Formula	Symmetry	System	Method	Work function [eV]
Ag2CuSbTe4	I-42m	(100) surface, 15.5 Å film	optPBE-vdW	5.01
CoNi3 intermetallic	P-6m2	(11-20) face, 4.9 Å thick	DFT-r2SCAN	4.38
Pt5PdCu6	P2/m	(001) surface, 6.5 Å film	DFT-r2SCAN	5.34
MgScRhPd	-	(110) film, about 11 Å thick, with Ag for the outermost Mg	DFT-HSE06	3.98